formula; system; theory; largest C-N bond length inside the adsorbate [Å]
Al(N(CH3)2)(iPr-amd) adsorbed on Al/Cu-terminated θ-CuAl2(101); iPr-amd: N,N'-diisopropylacetamidinate; rev-vdW-DF2; 1.48